Calculated properties

Cs₂MoBr₆ (space group Fm3̄m), tellurium atom occupying a bromine lattice site, 1 out of 24; DFT (r2SCAN) (remark: doubtful: the cells may differ in a second way, such as a distortion that only some of them made, so their differences needn't come from the stated change); density of states within about 0.4 eV of the Fermi level 0.287 states/eV per atom
Cu3NbSeTe3 (space group R3m), Cl substituting for Se, 1 in 4; r2SCAN+D3(BJ); substitution energy 0.99 eV
CoNi₅S₈ (space group I4̄m2), neutral vacant nickel site (4-fold site), 28-site supercell; DFT (r2SCAN); mean outward shift of the defect site's first shell of neighbours 0.057 Å; largest shift of a host atom 0.058 Å
Ti₂ZnAl (space group P4/mmm); DFT (r2SCAN); lattice constant a 2.813 Å; lattice constant c 7.880 Å
NaAuSe₂ (space group P2₁/c); HISS; calculated smallest direct gap 1.996 eV
Rb₂NiCl₅ (space group I4mm), (100) surface plane, film thickness 14.1 Å; r2SCAN+rVV10; surface energy 0.23 J/m²
D019 Fe₃Ga (space group P6₃/mmc), platinum atom occupying an iron lattice site, 8.33% Pt doping; DFT (r2SCAN); density of states within about 0.4 eV of the Fermi level 0.572 states/eV per atom; spin polarisation near the Fermi level -41.76 %; net spin moment of the cell 28.29 μB; largest spin moment on one atom 2.792 μB
La₂AlSi (space group P2₁/m), (110) surface plane, film thickness 10.0 Å; DFT (LDA); work function 2.99 eV
ordered Ge₀.₁₂₅Si₀.₈₇₅ (space group P1), aluminum atom occupying a silicon lattice site (site 6 of 14), 1 out of 28; DFT (r2SCAN) (remark: doubtful); substitution energy 0.74 eV
La₂Pt₃Zn₄In (space group P4̄m2), neutral antisite indium on the lanthanum sublattice, 30-site supercell; hybrid DFT (HSE06); density of states within about 0.4 eV of the Fermi level 0.415 states/eV per atom
ordered Hf₀.₂₅Zr₀.₅Ti₀.₂₅Se₂ (space group C2/m); rev-vdW-DF2; formation energy -1.28 eV per atom
RhCo (space group P4mm), (110) surface plane, film thickness 7.4 Å; hybrid DFT (HSE06) (remark: doubtful: the k-mesh, or the interpolation on it, may be too coarse); work function 4.41 eV
RbKCd2As2 (space group P-3m1), (11-20) surface, 4.5 Å film; DFT-PBEsol; ionization potential 2.60 eV
Ti₂WIn (space group P4/mmm), neutral vacant titanium site, 32-atom simulation cell, with respect to the elemental phases; hybrid DFT (HSE06) (remark: doubtful: it includes the strain energy of another functional's geometry); formation energy 3.37 eV
Ag₇AuSn (space group Imm2); DFT (r2SCAN); volume 18.0 Å³ per atom
Ba₃FeO₄ (space group R3̄c); r2SCAN+rVV10; calculated widest gap near the Fermi level 2.131 eV; calculated gap between filled and empty levels 2.131 eV
Ta₅V₅Si₆ (space group Amm2); HISS; density of states within about 0.4 eV of the Fermi level 0.417 states/eV per atom
SrCaNI (space group P-6m2); vdW-DF-cx; calculated widest gap near the Fermi level 2.224 eV; calculated gap between filled and empty levels 2.224 eV
PtIn₅ (space group Fmmm), tin atom occupying an indium lattice site (site 2 of 3), 1 out of 20; BLYP (remark: doubtful: it includes the strain energy of another functional's geometry); substitution energy 0.35 eV
BaAgF6 (space group C2/m); SevenNet-l3i5 (machine-learned potential) (remark: doubtful); volume 15.5 Å³ per atom
Ta2Nb5 (space group I4/mmm); DFT (r2SCAN); lattice constant a 3.303 Å; lattice constant c 23.14 Å
1T-SnSSe, atomically thin sheet, 3-layer slab; DFT (LDA); mean electron effective mass 0.33 electron masses
Ti₄FeZn (space group P4/mmm); DFT (r2SCAN); density of states within about 0.2 eV of the Fermi level 0.608 states/eV per atom
PdV₂Te₆ (space group C2/m), atomically thin sheet, 1 ML; DFT (LDA); work function 4.97 eV
SrMgHfPt₂ (space group I4̄m2), (100) surface plane, film thickness 6.5 Å; HISS+SOC; work function 3.49 eV
Mo2SSe2Te (space group Cm); rVV10 (remark: without LO-TO splitting); highest zone-center phonon frequency 372 cm⁻¹
ordered SnHf₀.₅Zr₀.₅S₃ (space group Pmc2₁); PET-OMAD-S (machine-learned potential); transverse speed of sound in a polycrystal 1.915 km/s; elastic Debye temperature 222.1 K
germanium diiodide (space group P6₃mc), gallium atom occupying a germanium lattice site, 1 out of 8; MGGAC; net spin moment of the cell 1.01 μB; largest spin moment on one atom 0.363 μB
NbSiSb (space group P4/nmm), (100) surface plane, film thickness 7.3 Å; TASK; density of states within about 0.2 eV of the Fermi level 0.568 states/eV per atom
WFeCo₂ (space group P4/mmm), ruthenium atom occupying an iron lattice site, 1 out of 8; DFT (r2SCAN); lattice constant a 3.545 Å; lattice constant c 3.633 Å; mean distance from the doped site to its 12 nearest neighbours 2.563 Å; change in volume per atom 1.136 %
Au₂CuPbTe₄ (space group Fmm2); hybrid DFT (HSE06); density of states within about 0.4 eV of the Fermi level 0.394 states/eV per atom
monoclinic ZrO2 (space group P21/c), Pt substituting for Zr, 1 in 8; hybrid DFT (HSE06); substitution energy 10.36 eV